Computed values

Formula	Symmetry	System	Theory	Result
(11-20) Nb2CN surface	P-6m2	7.4 Å thick film	GGA-PBEsol	mean distance to the nearest neighbour 2.128 Å; distance between the film's outermost nuclei 5.755 Å; shortest distance between two atoms 2.025 Å
WTeS	C2/m	two-dimensional (2D) nanosheet, number of layers: 2	PBE+D3(BJ)	mean distance to the nearest neighbour 2.504 Å; height between the outermost atoms 10.52 Å; mean spacing of the layers 6.616 Å